thallium manganese chloride (TlMnCl<sub>3</sub>) (Pnma, #62) was studied in r2SCAN+U+rVV10, where its mean Bader basin volume (Tl) equals 28.4 Å³, its mean Bader basin volume (Mn) equals 11.4 Å³ and its mean Bader basin volume (Cl) equals 27.8 Å³.
Within r2SCAN meta-GGA, BaPd(PO<sub>4</sub>)<sub>2</sub> (R-3, #148) is found to have a mean Bader basin volume (Ba) of 24.1 Å³, a mean Bader basin volume (Pd) of 10.6 Å³, a mean Bader basin volume (P) of 2.9 Å³ and a mean Bader basin volume (O) of 13.9 Å³.
Within r2SCAN meta-GGA, CsRuP<sub>2</sub>O<sub>7</sub> (C2, #5) is found to have a mean electron effective mass of 24.00 m_e.
sodium tungsten oxide (Na<sub>2</sub>WO<sub>4</sub>) (Fd-3m, #227) was studied in r2SCAN meta-GGA, where its bulk modulus equals 60 GPa.